DFT results

[LAK on r2SCAN geometries] amorphous InGaZnO4 (cooled at 270 K/ps), O atom (bonded to 1 In and 2 Ga; 3.02 Å from the defect) at interstitial H (charge -1; as H on metal; nearest metals Ga at 1.6 Å, Zn at 2.5 Å, Zn at 2.8 Å, Ga at 3.1 Å and Ga at 3.2 Å) (remark: such values missed their lab check; a learned potential made the glass; usually not the lowest form at this charge): quadrupole coupling C_Q of ¹⁷O = 4.41 MHz
[HSE06 (relaxed in HSE06)] an O vacancy in amorphous In-Ga-Zn oxide (In:Ga:Zn = 3:2:1), 174-atom sample no. 4 (remark: a learned potential made the glass; not checked against measurements; the RPA puts such levels lower in energy): transition level below conduction band (+2/0, between each charge's most stable site) = -0.41 eV